First-principles data

We ran GGA-PBE on lithium ditungstate (space group C2/m) and found that its heat of formation is -2.2 eV per atom.
We ran GGA-PBE on CeTcSi2 (space group Cmcm) and found that its heat of formation is -0.6 eV per atom.
When Li2Ba2OTe2 (space group I4/mmm) is calculated with r2SCAN+rVV10, the heat of formation is -1.9 eV per atom.
We ran r²SCAN on Sr4Mg2PdGe3 (space group Immm) and found that its heat of formation is -0.5 eV per atom.